* Ti5Co3 in P63/mcm, neutral Ti interstitial, 32-atom cell: DFT-r2SCAN maximum host-atom displacement Δr_max 1.076 Å
* Ba2AuIn3Al4 in P-4m2, tetragonal, neutral N interstitial, 30-atom cell: DFT-r2SCAN maximum host-atom displacement Δr_max 0.438 Å
* Cd3Zn5S2Te6 in Cm, monoclinic, neutral O interstitial, 32-atom cell: DFT-r2SCAN maximum host-atom displacement Δr_max 0.683 Å
* AgIn4AlSe8 in P-42m, tetragonal, neutral H interstitial, 28-atom cell: DFT-r2SCAN maximum host-atom displacement Δr_max 0.521 Å
* anti-K2NiF4-type K4OBr2, neutral native K interstitial, 35-atom cell: DFT-r2SCAN maximum host-atom displacement Δr_max 0.658 Å
* Rh6BSn4 in P6_3/mmc, hexagonal, neutral Rh vacancy defect, 44-atom cell: DFT-r2SCAN maximum host-atom displacement Δr_max 0.134 Å
* Ta2MoAlN2 in P4/nmm, tetragonal, neutral Al vacancy defect, 48-atom cell: DFT-r2SCAN maximum host-atom displacement Δr_max 0.261 Å
* SrAl in Cmcm, orthorhombic, neutral C interstitial, 32-atom cell: DFT-r2SCAN maximum host-atom displacement Δr_max 0.338 Å